DFT results

* Au substituting for Si at the Σ7 (321)[-111] symmetric tilt grain boundary in diamond-cubic Si, substituting for Si 1.3 Å from the boundary plane, charge 0, one solute atom per 1.66 nm²: r2SCAN (remark: not checked against measurements) segregation energy from substitutional solution in bulk silicon (negative when the solute is bound) -0.94 eV